Simulation summary

We ran DFT-r2SCAN on a complex of a C substitutional on O and a Hf substitutional on Al (CO–HfAl) in sapphire (Al2O3) (energetically preferred configuration in each charge state) (remark: not checked against measurements) and found that its Ω_rel at q = 0 is 15.3 Å3. When a Se substitutional on As (SeAs) in zinc-blende GaAs (energetically preferred configuration in each charge state) is calculated with DFT-HSE06, the V_rel (q = +1, EF = VBM) is 4.1 Å3, the ΔV_rel (q = +1, EF = EC) is 22.9 Å3, the strain derivative of the defect formation energy, dE_f/dε, for biaxial tension in the (001) plane, q = +1, EF at the VBM is -21 meV/% and the formation energy change per unit tensile strain under [110] uniaxial stress, q = +1, EF at the valence band maximum is -10 meV/%. We ran DFT-HSE06 on a complex of an As substitutional on N and a Zn substitutional on Ga (AsN–ZnGa) in wurtzite GaN [P6_3mc, #186] (energetically preferred configuration in each charge state) (remark: not checked against measurements) and found that its V_rel (q = -1, EF = VBM) is 18.3 Å3, its ΔV_rel (q = -1, EF = EC) is 12.2 Å3, its strain derivative of the defect formation energy, dE_f/dε, for biaxial tension in the (001) plane, q = -1, EF at the VBM is -311 meV/%, its dE_f/dε for uniaxial stress ∥ [100] (ε > 0 in tension, q = -1, EF = E_VBM, min. over orientations) is -110 meV/% and its formation energy change per unit tensile strain under [100] uniaxial stress, highest value over orientations, q = -1, EF at the valence band maximum is -104 meV/%. When a Cr substitutional on B (CrB) in cubic BAs [F-43m, #216] (energetically preferred configuration in each charge state) is calculated with DD-r2SCAN (remark: not checked against measurements), the V_rel (q = -1, EF = VBM) is 17.0 Å3, the ΔV_rel (q = -1, EF = EC) is 18.0 Å3, the strain derivative of the defect formation energy, dE_f/dε, for biaxial tension in the (001) plane, q = -1, EF at the VBM is -236 meV/%, the dE_f/dε for uniaxial stress ∥ [110] (ε > 0 in tension, q = -1, EF = E_VBM, min. over orientations) is -155 meV/% and the formation energy change per unit tensile strain under [110] uniaxial stress, highest value over orientations, q = -1, EF at the valence band maximum is -77 meV/%. We ran DD-r2SCAN on a complex of an Al substitutional on Ge and an O-site vacancy (AlGe–VO) in argutite (GeO2) (energetically preferred configuration in each charge state) (remark: not checked against measurements) and found that its V_rel (q = -1, EF = VBM) is 1.3 Å3, its ΔV_rel (q = -1, EF = EC) is -7.0 Å3, its strain derivative of the defect formation energy, dE_f/dε, for biaxial tension in the (001) plane, q = -1, EF at the VBM is -137 meV/% and its formation energy change per unit tensile strain under [100] uniaxial stress, q = -1, EF at the valence band maximum is -36 meV/%. We ran RPBE on a Zn substitutional on Ta (ZnTa) in B1 TaC (remark: not checked against measurements) and found that its Ω_rel is -0.1 Å3, its dE_f/dε for biaxial strain in the (001) plane, tension positive is 3 meV/% and its strain derivative of the defect formation energy under uniaxial tension along [100] is 1 meV/%. We ran DD-r2SCAN on a complex of an As substitutional on Si and a S substitutional on C (AsSi–SC) in 4H-SiC (energetically preferred configuration in each charge state) (remark: not checked against measurements) and found that its V_rel (q = +1, EF = VBM) is 14.5 Å3, its ΔV_rel (q = +1, EF = EC) is 15.0 Å3, its strain derivative of the defect formation energy, dE_f/dε, for biaxial tension in the (001) plane, q = +1, EF at the VBM is -372 meV/% and its formation energy change per unit tensile strain under [100] uniaxial stress, q = +1, EF at the valence band maximum is -148 meV/%. When a complex of a Mg substitutional on Hf and a W substitutional on Hf (MgHf–WHf) in monoclinic HfO2 (energetically preferred configuration in each charge state) is calculated with DFT-HSE06 (remark: not checked against measurements), the Ω_rel at q = 0 is -6.0 Å3, the slope of the defect formation energy versus biaxial strain in the (001) plane (tensile positive) for charge state 0 is 111 meV/% and the strain coefficient of the formation energy for uniaxial stress along [100], tension positive, charge state q = 0 is 28 meV/%. We ran DFT-r2SCAN on an interstitial In atom (In_i) in ZrSiO4 [I4_1/amd, #141] (in the most stable geometry along its diffusion pathway) (remark: a rival form or path lies close; not checked against measurements) and found that its V_rel (q = +3, EF = VBM) is 18.3 Å3 and its ΔV_rel (q = +3, EF = EC) is 31.6 Å3. We ran DFT-r2SCAN on an interstitial Mn atom (Mn_i) in zinc-blende SiGe (alloy with ordered site occupancies, in the most stable geometry found along its diffusion pathway) (remark: not checked against measurements) and found that its Ω_rel at q = 0 is 5.0 Å3. We ran DD-r2SCAN on a complex of a Sb substitutional on Sn and an O-site vacancy (SbSn–VO) in rutile SnO2 (energetically preferred configuration in each charge state) (remark: the pair may not be bound; not checked against measurements) and found that its V_rel (q = +3, EF = VBM) is 0.4 Å3, its ΔV_rel (q = +3, EF = EC) is 26.2 Å3, its strain derivative of the defect formation energy, dE_f/dε, for biaxial tension in the (001) plane, q = +3, EF at the VBM is 36 meV/% and its formation energy change per unit tensile strain under [100] uniaxial stress, q = +3, EF at the valence band maximum is 7 meV/%. When O on P's site next to Sn on In's site in zinc-blende InP [F-43m] (in its lowest form at each charge) is calculated with DD-r2SCAN, the Ω_rel at q = 0 is -15.7 Å3, the slope of the defect formation energy versus biaxial strain in the (001) plane (tensile positive) for charge state 0 is 63 meV/%, the lowest slope of formation energy vs. tensile strain among defect orientations, uniaxial stress along [110], charge 0 is -15 meV/% and the dE_f/dε for uniaxial stress ∥ [110] (ε > 0 in tension, q = 0, max. over orientations) is 78 meV/%. When a complex of a C substitutional on Si and a Sn substitutional on Si (CSi–SnSi) in α-quartz SiO2 (energetically preferred configuration in each charge state) is calculated with DFT-r2SCAN (remark: not checked against measurements), the Ω_rel at q = 0 is -12.2 Å3, the slope of the defect formation energy versus biaxial strain in the (001) plane (tensile positive) for charge state 0 is 49 meV/%, the lowest slope of formation energy vs. tensile strain among defect orientations, uniaxial stress along [100], charge 0 is -19 meV/% and the dE_f/dε for uniaxial stress ∥ [100] (ε > 0 in tension, q = 0, max. over orientations) is 73 meV/%. When Be on Al's site next to Si on Al's site in wurtzite AlN [P63mc] (in its lowest form at each charge) is calculated with DFT-HSE06 (remark: not checked against measurements), the V_rel (q = +1, EF = VBM) is -4.9 Å3, the ΔV_rel (q = +1, EF = EC) is 2.0 Å3, the strain derivative of the defect formation energy, dE_f/dε, for biaxial tension in the (001) plane, q = +1, EF at the VBM is 245 meV/% and the formation energy change per unit tensile strain under [100] uniaxial stress, q = +1, EF at the valence band maximum is 87 meV/%. When a complex of an Al substitutional on La and a Hf substitutional on La (AlLa–HfLa) in hexagonal La2O3 (energetically preferred configuration in each charge state) is calculated with DD-r2SCAN (remark: not checked against measurements), the V_rel (q = +1, EF = VBM) is -10.7 Å3, the ΔV_rel (q = +1, EF = EC) is -10.2 Å3, the strain derivative of the defect formation energy, dE_f/dε, for biaxial tension in the (001) plane, q = +1, EF at the VBM is 424 meV/%, the dE_f/dε for uniaxial stress ∥ [100] (ε > 0 in tension, q = +1, EF = E_VBM, min. over orientations) is 70 meV/% and the formation energy change per unit tensile strain under [100] uniaxial stress, highest value over orientations, q = +1, EF at the valence band maximum is 89 meV/%. We ran DD-r2SCAN on S on O's site next to a vacancy of Zn in wurtzite ZnO [P63mc] (in its lowest form at each charge) (remark: not checked against measurements) and found that its V_rel (q = -2, EF = VBM) is 7.1 Å3, its ΔV_rel (q = -2, EF = EC) is 2.2 Å3, its strain derivative of the defect formation energy, dE_f/dε, for biaxial tension in the (001) plane, q = -2, EF at the VBM is -74 meV/%, its dE_f/dε for uniaxial stress ∥ [100] (ε > 0 in tension, q = -2, EF = E_VBM, min. over orientations) is -21 meV/% and its formation energy change per unit tensile strain under [100] uniaxial stress, highest value over orientations, q = -2, EF at the valence band maximum is -20 meV/%.